| formula | space group | method | result |
|---|---|---|---|
| CaMgCu2Ge2 | P-3m1, No. 164 | r²SCAN | Ca 3d partial density of states at the Fermi level per eV per Ca atom 0.38; Cu 3d partial density of states at the Fermi level per eV per Cu atom 0.13; Ge 4s partial density of states at the Fermi level per eV per Ge atom 0.018; Ge 4p partial density of states at the Fermi level per eV per Ge atom 0.56 |
| Mn3B | I-4, No. 82 | r²SCAN | Mn 3d partial density of states at the Fermi level per eV per Mn atom 0.55; B 2p partial density of states at the Fermi level per eV per B atom 0.095 |
| MoRh4Pt4 | P1, No. 1 | r²SCAN | Mo 4d partial density of states at the Fermi level per eV per Mo atom 0.59; Rh 4d partial density of states at the Fermi level per eV per Rh atom 1.29; Pt 5d partial density of states at the Fermi level per eV per Pt atom 0.78 |
| Lu2PtSi | Amm2, No. 38 | r²SCAN | Lu 5d partial density of states at the Fermi level per eV per Lu atom 0.56; Lu 4f partial density of states at the Fermi level per eV per Lu atom 0.005; Pt 5d partial density of states at the Fermi level per eV per Pt atom 0.21; Si 3p partial density of states at the Fermi level per eV per Si atom 0.57 |